MnGe (space group P213), at 5 GPa; GGA-PBEsol; lowest optical phonon at the zone centre (negative if imaginary): 146.5 cm⁻¹
tetragonal Ga₄CO₄ (space group I4̄); r²SCAN; lowest optical phonon at the zone centre (negative if imaginary): 157.9 cm⁻¹; mean electronic relative permittivity: 4.088; long-wavelength refractive index (mean over directions): 2.022; birefringence (extraordinary less ordinary index): 0.043
tetragonal CsAgC₂ (space group P4/mmm); SevenNet-l3i5 (machine-learned potential); lowest optical phonon at the zone centre (negative if imaginary): 56.42 cm⁻¹
NaInSnF6 (space group P312), -0.5% biaxial strain in the (0001) plane; r²SCAN; lowest optical phonon at the zone centre (negative if imaginary): 47.92 cm⁻¹
tetragonal Na₃H₂At (space group I4/mmm), -2% (001) biaxial strain; GGA-PBEsol; lowest optical phonon at the zone centre (negative if imaginary): 59.55 cm⁻¹; mean electronic relative permittivity: 3.872; long-wavelength refractive index (mean over directions): 1.968; birefringence (extraordinary less ordinary index): 0.020
Ga5N2As2Sb (space group R3m), +2% biaxial strain in the (0001) plane, other dimensions held; r²SCAN; lowest optical phonon at the zone centre (negative if imaginary): 40.89 cm⁻¹
rhombohedral ordered Ga₀.₆Al₀.₄As₀.₈Sb₀.₂ (space group R3m); r²SCAN; lowest optical phonon at the zone centre (negative if imaginary): 44.42 cm⁻¹; mean lattice thermal conductivity at 300 K: 27.09 W/(m K); lattice thermal conductivity across the c axis at 300 K: 30.85 W/(m K); lattice thermal conductivity along the c axis at 300 K: 19.56 W/(m K); mean lattice thermal conductivity at 300 K with a single isotope of each element: 27.60 W/(m K)
cubic Sr₃AsBr₃ (space group Pm3̄m); DFT-LDA; lowest optical phonon at the zone centre (negative if imaginary): 27.03 cm⁻¹; birefringence (extraordinary less ordinary index): 0.000
monoclinic LaAuSO₂ (space group P2₁), -1.2% (001) biaxial strain; GGA-PBEsol; lowest optical phonon at the zone centre (negative if imaginary): 43.30 cm⁻¹
rhombohedral WAu₅ (space group R32); EAM (force field); lowest optical phonon at the zone centre (negative if imaginary): 49.39 cm⁻¹
triclinic ZnAl₂SeTe₃ (space group P1), ε_[001] = -2.25%, uniaxial; r²SCAN; lowest optical phonon at the zone centre (negative if imaginary): 65.97 cm⁻¹; mean electronic relative permittivity: 6.942; long-wavelength refractive index (mean over directions): 2.635
beta-molybdenum monoboride, +1.2% (100) biaxial strain; HSE; lowest optical phonon at the zone centre (negative if imaginary): 202.5 cm⁻¹
cubic ScNbCo₄ (space group F4̄3m), +1% (110) biaxial strain; PET-OMat-S (machine-learned potential); lowest optical phonon at the zone centre (negative if imaginary): 102.7 cm⁻¹
Ca6Se3O2 (space group C2/m); GGA-PBEsol; lowest optical phonon at the zone centre (negative if imaginary): 70.53 cm⁻¹
tetragonal Ba₂IrO₄ (space group I4/mmm), +1% biaxial (110) strain at constant perpendicular cell length; r²SCAN; lowest optical phonon at the zone centre (negative if imaginary): 90.74 cm⁻¹
orthorhombic ordered In₀.₇₅Ga₀.₂₅P₀.₂₅As₀.₇₅ (space group Amm2); DFT-LDA; lowest optical phonon at the zone centre (negative if imaginary): 38.67 cm⁻¹